| Compound | Space group | System | Functional | Remark | Result |
|---|---|---|---|---|---|
| SrPdCl6 | R-3 | - | GGA-PBEsol | - | stiffness matrix element C33 44.94 GPa; stiffness matrix element C44 13.17 GPa; Poisson's ratio (Hill) 0.345; speed of sound (longitudinal, polycrystalline) 3.349 km/s; S-wave velocity of the polycrystalline material 1.628 km/s; Debye characteristic temperature from elastic data 186.4 K |
| Hf2As2Se | P-3m1, no. 164 | - | HSEsol | doubtful: the gap is so narrow that the bands may be crossed or inverted | computed direct band gap 0.739 eV |
| ScPtAl | P-62m, no. 189 | in the ScPtGa lattice | HSE | - | electronic density of states near the Fermi level (within about 0.2 eV) 0.539 states/eV per atom |
| HfRuCoGa | F-43m, no. 216 | - | OFR2 | - | electronic density of states near the Fermi level (within about 0.2 eV) 0.121 states/eV per atom |
| rhombohedral KNbO3 | - | (0001)-plane biaxial strain: +2% | r²SCAN | - | E(ε) − E(0) 8.806 meV/atom; ⟨σ∥⟩ (tension positive) 5.188 GPa |
| CuTa2Sb3 | P-4m2 | - | GGA-PBEsol | without LO-TO splitting | top zone-centre optical mode 204 cm⁻¹ |
| CdBe2S2Se | Imm2, no. 44 | [100] axis strained uniaxially by -0.8% | r²SCAN | - | E(ε) − E(0) 0.409 meV/atom; uniaxial stress σ (positive in tension) -0.905 GPa |
| Li2InGaS3Se | P1, no. 1 | - | GGA-PBEsol | - | speed of sound (longitudinal, polycrystalline) 4.266 km/s; S-wave velocity of the polycrystalline material 2.237 km/s; Debye characteristic temperature from elastic data 266.6 K |
| Ag2HgSiSeTe3 | Cm, no. 8 | - | GGA-PBEsol | - | Ag–neighbour distance averaged over the 4 closest atoms 2.698 Å |
| HfTiW4 | F-43m | - | r²SCAN | - | cell volume per atom 18 Å^3/atom |
| TiW | Cmmm, no. 65 | - | rSCAN | - | electronic density of states near the Fermi level (within about 0.2 eV) 1.332 states/eV per atom; average vF 4.192 10⁵ m/s |
| Pt3Au2Cu | P-3m1, no. 164 | -1.5% strain along the [1-100] axis, no transverse cell relaxation | GGA-PBEsol | - | lowest zone-center optical phonon frequency (negative if imaginary) 30.12 cm⁻¹ |